Computed values

r²SCAN+SOC run on LiRaAgAs2 [I-4m2], Sb substituting for As, 1 in 10 (remark: doubtful: it includes the strain energy of another functional's geometry) finished: energy of substitution = 0.2 eV
r2SCAN run on CaCu₂GeS₄ [#121], Cl(S), 1 in 16 finished: energy of substitution = 0.5 eV
r2SCAN run on TiRhPdGa [#119], In(Ga), 1 in 8 finished: energy of substitution = 0.6 eV
r2SCAN run on Sr₃In₁₁ [#12], La(Sr) (12-fold site), 1 in 6 (remark: doubtful: it includes the strain energy of another functional's geometry) finished: energy of substitution = -0.2 eV
r2SCAN run on Hf2NbC3 [P-3m1], Sc substituting for Nb, 1 in 4 finished: energy of substitution = -0.4 eV
LDA run on InAl₂P₂As [#186], Si(As), 1 in 8 (remark: doubtful: it includes the strain energy of another functional's geometry) finished: energy of substitution = 1.3 eV
N12 run on CrMnRh₄Al₂ [#123], Ni(Cr), 1 in 4 (remark: doubtful: it includes the strain energy of another functional's geometry) finished: energy of substitution = 0.0 eV
HSE06 run on 1T-tantalum disulfide [#164], In(Ta), 1 in 9 (remark: doubtful: it includes the strain energy of another functional's geometry) finished: energy of substitution = 2.6 eV